Calculated properties

OOH adsorbed on Rh(111) precovered with 11.9 O per nm², 1.01 nm² cell
functional: rev-vdW-DF2
remark: the layer rearranges into a higher form than its reference, and a lower one may exist; an adsorbed state may be short-lived
net Bader charge of the adsorbate: -0.34 e
change in work function due to adsorption: -0.69 eV
highest harmonic wavenumber of the adsorbate: 3565 1/cm